DFT results

Calculations on Ga₂Se₂S₃ in C2/m with DFT (LDA) (remark: doubtful: the cell and its end members may not have kept one structure) yield an energy of mixing from Ga2Se5 and Ga2S5 in the C2/m structure of -0.078 meV/atom.